First-principles data

(101) surface of α-cristobalite SiO2 with a single-silanol density of 4.9 nm⁻², O atom (in Cl3HMoO2; bonded to O and Mo) of the adsorbed product of the step O-MoCl4* + H2O2 → O-MoCl3(OOH)* + HCl (earlier: MoCl5 binds at O-H and loses Cl as HCl), adsorption density 0.61 nm⁻² / r2SCAN+rVV10 (remark: the product may have lower forms) / bond length O-O 1.44 Å / bond length O-Mo 1.90 Å / height above the adsorbate-free surface's top heavy atom 2.3 Å
HfZrO4 [Pc], W on Hf's site next to interstitial O, polar orthorhombic phase, Hf and Zr in alternate (001) planes, charge +2, at a 3-fold site of O, C1 symmetry / HSE06 at r2SCAN's lattice / bond length O-O (at the defect) 1.405 Å